Calculated properties

BaAg2O2 (I41/amd)
functional: r²SCAN
bulk modulus B: 67 GPa